Simulation summary

Within DFT-HSE06, Cs2ZnGeCl6 (Fm-3m) is found to have a calculated least direct gap of 3.60 eV and a calculated band gap with spin-orbit coupling of 2.73 eV.
Within r2SCAN+rVV10 shifted to the HSE06 gap, Ac2MgN2Br2 (I4/mmm) is found to have a refractive index at long wavelengths of 2.31, an electronic permittivity of 5.33, a refractive index at 589 nm of 2.41, a birefringence at long wavelengths of 0.106, a birefringence at 589 nm of 0.120 and an onset of direct absorption at 1 per μm of 3.10 eV.